With r2SCAN+rVV10, we obtain for Ag3In2GaSe6 [C2, no. 5] an average Bader volume per Ag atom of 23.7 Å³, an average Bader volume per In atom of 21.0 Å³, an average Bader volume per Ga atom of 14.8 Å³ and an average Bader volume per Se atom of 31.7 Å³.